Simulation summary

vdW-DF-cx predicts that a (10-10)-oriented surface of Ti3Co2Al3 intermetallic (space group #189) (17.4 Å film) (remark: doubtful: it includes the strain energy of another functional's geometry) has a surface energy σ of 2.7 J m-2.